DFT results

OH-terminated amorphous HfO$_2$ (6.7 OH nm⁻²), surface Hf atom (bonded to 7 O and H; 3.7 Å below the adsorbate-free surface's top heavy atom) beside intact adsorbed AlHMe2, adsorbate coverage of 0.84 per nm²; HSE06 ΔSCF on r²SCAN+rVV10 geometries (remark: its lab check passed, but had no case like this; one small patch, and a learned potential made the glass; less sure for a transition metal in a compound); Hf 4f7/2 CLS relative to the substrate component 0.33 eV